the aqueous cleavage of the Ge-Ge bond of Ge(GeH3)(OH)2-GeH3 (a cluster model of germanium) by HF with HCl, 3 further explicit waters, etchant at 1 mol/L, its parts already together, associative path
functional: ωB97M-V/C-PCM//B3LYP-D4
remark: this method missed its lab check
Gibbs energy of the product complex relative to the separated reactants (25 °C): -9.4 kJ/mol

aqueous Si-N acid hydrolysis of Si(NHSiH3)2(NH2)-NH2 (SiN cluster model) with H3O⁺, microsolvated by 3 extra waters, 1 mol/L etchant, associative route
functional: ωB97M-V/SMD//B3LYP-D4
remark: this method missed its lab check
Gibbs energy of the product complex relative to the separated reactants (25 °C): -91.1 kJ/mol

Si–Si cleavage through NH3-assisted water attack on Si(OH)3-SiH3 (a molecular model of silicon) in aqueous solution, microsolvated by 3 extra waters, 1 mol/L etchant, associative route
functional: DLPNO-CCSD(T)/CBS//B3LYP-D4 plus ωB97M-V/SMD solvation
remark: this method missed its lab check
Gibbs energy of the product complex relative to the separated reactants (25 °C): -85.3 kJ/mol

the aqueous cleavage of the Si-O bond of Si(OH)F2-OH by HF with H3O⁺, 3 further explicit waters, etchant at 1 mol/L, its parts already together, associative path
functional: ωB97M-V/C-PCM//B3LYP-D4
remark: this method missed its lab check
Gibbs energy of the product complex relative to the separated reactants (25 °C): 37.7 kJ/mol

the aqueous cleavage of the Si-Ge bond of SiH2(OH)-Ge(SiH3)3 (a cluster model of SiGe) by F⁻, 3 further explicit waters, etchant at 1 mol/L, associative path
functional: ωB97M-V/C-PCM//B3LYP-D4
remark: this method missed its lab check
Gibbs energy of the product complex relative to the separated reactants (25 °C): -35.7 kJ/mol

aqueous-phase scission of the hafnium–oxygen bond in Hf(OH)3-OHf(OH)3 (a molecular model for HfO2) by the F⁻ ion, no further explicit waters, etchant at 1 mol/L, a path on which the metal first binds the new group
functional: ωB97M-V/SMD//B3LYP-D4
remark: this method missed its lab check; includes the metal's uptake of water; the metal may hold too few waters; with so few waters the separated reactants lie too high, so the etchant seems too reactive; forms with a further bridge, which can be much lower, were left out
Gibbs energy of the product complex relative to the separated reactants (25 °C): -1.0 kJ/mol

aqueous cleavage of the Sn-O bond of Sn(OH)3-OIn(OH)2(H2O) (a cluster model of an oxide of In, Ga, Zn or Sn, such as IGZO or ITO) by H3PO4, 3 additional explicit H₂O, etchant at 1 mol L⁻¹, path starting with binding of the new group at the metal center
functional: PBE0-D3(BJ)/SMD//B3LYP-D4
remark: this method missed its lab check; includes the metal's uptake of water; the metal may hold too few waters; forms with a further bridge, which can be much lower, were left out
Gibbs energy of the product complex relative to the separated reactants (25 °C): -92.4 kJ/mol

the aqueous cleavage of the Ge-O bond of Ge(OH)3-OGe(OH)3 (a cluster model of GeO2) by acetic acid, 3 further explicit waters, etchant at 1 mol/L, associative path
functional: r2SCAN-D4/SMD//B3LYP-D4
remark: this method missed its lab check
Gibbs energy of the product complex relative to the separated reactants (25 °C): 19.6 kJ/mol